Simulation summary

Compound & Case & Theory & e²qQ/h of ²⁷Al [MHz] & net unpaired spin inside the atomic Voronoi polyhedron [electrons] \\
\hline
alpha-Al₂O₃ & Ga_{Al}–Mg_{Al}, charge 0, spin 1/2, about C1 symmetry, nucleus: Al with 6 O at 1.83 to 2.00 Å, 1.95 Å from the atom with the most spin & r2SCAN on HSE06 geometries & 3.58 & -0.005 \\
AlN & Hf_{Al}–S_{N}, charge 0, spin 1, about C3v symmetry, nucleus: Al with 4 N at 1.86 to 1.96 Å, 2.78 Å from the atom with the most spin, mean of 3 alike & r2SCAN on HSE06 geometries & -4.21 & 0.040 \\